1. TiO<sub>2</sub>(110) (rutile, fluorinated, terminal F: 5.2 nm⁻², bridging F: 5.2 nm⁻²), etch step *TiF2 + *O + HF(g) + HF(g) → *TiF2-F + *O-H + HF(g) (HF splitting its H-F bond over TiF2 and O, with a second HF as the proton's relay), Ti–O = 1.86/1.90/1.90/2.02 Å and Ti–F = 1.97/1.97 Å for one Ti of the site before the step, 1.15 nm² supercell: HSE06-D3(BJ)//r²SCAN+rVV10 (remark: not checked against measurements; sensitive to the slab's thickness; the surface is metastable, as it has a lower form) E<sub>coads</sub> of both molecules before reaction (negative if bound) -0.58 eV, energy of the separated products relative to the separated reactants 0.63 eV, reaction energy with products still adsorbed, relative to the separated reactants 0.33 eV
2. surface reaction CH<sub>2</sub>CHC_ads → CHCHC_ads + H_ads on single-crystal Ir(211): RPBE//rev-vdW-DF2 (remark: not checked against measurements) reaction energy with each species adsorbed separately -0.57 eV